## La3Al2Sn4 (C2/m)
DFT-r2SCAN results
mean Bader basin volume (La): 25.3 Å³
mean Bader basin volume (Al): 16.1 Å³
mean Bader basin volume (Sn): 35.2 Å³

## tetragonal niobium gallium germanide Nb₅Ga₂Ge (I4/mcm, #140)
DFT-r2SCAN results
electrons per atom (filled shells, Ge 4s): 1.2
band centre from the Fermi level (filled shells, Ge 4s): -9.25 eV
electrons per atom (filled shells, Ge 4p): 2.9
band centre from the Fermi level (filled shells, Ge 4p): -3.24 eV